Calculated properties

Q: What does PBEsol give for a nanosheet of iron thiophosphate (FePS₃)?
A: The lattice constant a is 5.808 Å, the mean distance to the nearest neighbour is 2.126 Å and the height between the outermost atoms is 3.099 Å.

Task: estimate the PBE result for Li₃SI in R3, no. 146 (remark: without LO-TO splitting).
Answer: highest zone-center phonon frequency 462 cm⁻¹

Task: estimate the LDA result for CoNiAl in Cm, no. 8 ((001)-plane biaxial strain: +2%).
Answer: net magnetic moment 0.2 μB per atom

Q: What does PBEsol give for Cs2TiF6 in P-3m1?
A: The formation energy is -3.3 eV per atom.

Task: estimate the PBEsol result for HSbTe₃ in R-3, no. 148 (in the unit cell of HAsTe₃).
Answer: density of states within about 0.2 eV of the Fermi level 0.425 states/eV per atom

Task: estimate the PET-MAD-S 1.6 (machine-learned potential) result for KSbSe₂ in P2/c, no. 13 ((100)-plane biaxial strain: -3%) (remark: without LO-TO splitting).
Answer: highest zone-center phonon frequency 220 cm⁻¹

Q: What does PBEsol give for TaNbCN in Cm (+2.4% uniaxial strain along [100])?
A: The density of states within about 0.2 eV of the Fermi level is 0.537 states/eV per atom and the mean Fermi velocity is 3.277 10⁵ m/s.

Task: estimate the PBE result for PtNiGeSi in P2₁/m, no. 11.
Answer: volume 15 Å³ per atom